compound	symmetry	case	theory	remark	result
Sr2PbGe2	Cmmm, No. 65	structure optimized with r2SCAN, axes chosen so that b > c > a	r2SCAN + spin-orbit coupling + Boltzmann transport with a constant mean free path	the same calculation in r2SCAN missed its lab check; a component's sign depends on the scattering that is assumed	ordinary weak-field Hall coefficient at 295 K (negative if electron-like) (field along a) 0.619 ×10⁻¹⁰ m³/C; ordinary weak-field Hall coefficient at 295 K (negative if electron-like) (field along b) -0.863 ×10⁻¹⁰ m³/C; ordinary weak-field Hall coefficient at 295 K (negative if electron-like) (field along c) 7.68 ×10⁻¹⁰ m³/C; ordinary weak-field Hall coefficient at 295 K (negative if electron-like) (averaged over directions) 2.48 ×10⁻¹⁰ m³/C
NiRhP	P4/nmm	r2SCAN structure	r2SCAN + spin-orbit coupling + Boltzmann transport with a constant mean free path	the same calculation in r2SCAN missed its lab check; a component's sign depends on the scattering that is assumed	ordinary weak-field Hall coefficient at 295 K (negative if electron-like) (field along a) -2.50 ×10⁻¹⁰ m³/C; ordinary weak-field Hall coefficient at 295 K (negative if electron-like) (field along c) 1.37 ×10⁻¹⁰ m³/C; ordinary weak-field Hall coefficient at 295 K (negative if electron-like) (averaged over directions) -1.21 ×10⁻¹⁰ m³/C
Sc3PbB	Pm-3m	r2SCAN structure	r2SCAN + spin-orbit coupling + Boltzmann transport with a constant mean free path	the same calculation in r2SCAN missed its lab check; the mean Hall coefficient's sign depends on the scattering that is assumed	ordinary weak-field Hall coefficient at 295 K (negative if electron-like) 4.96 ×10⁻¹⁰ m³/C
HfNi4As2	P42/mnm, No. 136	r²SCAN geometry	LAK + Boltzmann transport with a constant relaxation time	the same calculation in r2SCAN missed its lab check on Hall coefficients for a constant mean free path	ordinary weak-field Hall coefficient at 295 K (negative if electron-like) (field along a) 1.08 ×10⁻¹⁰ m³/C; ordinary weak-field Hall coefficient at 295 K (negative if electron-like) (field along c) 2.80 ×10⁻¹⁰ m³/C; ordinary weak-field Hall coefficient at 295 K (negative if electron-like) (averaged over directions) 1.66 ×10⁻¹⁰ m³/C